Simulation summary

monoclinic Hf2Ti3NbN6 (hafnium titanium niobium nitride) (C2/m), C-on-N substitution (CN) (next to 3 Hf and 3 Ti), dopant: C, 8.33% | r²SCAN (remark: doubtful: the cells may differ in a second way, such as a distortion that only some of them made, so their differences needn't come from the stated change) | mean density of states in a window of roughly ±0.4 eV centred on EF 0.373 states/eV per atom
SrHg (Pm-3m), (110) surface, 14.2 Å film | RPBE | workfunction 1.0 eV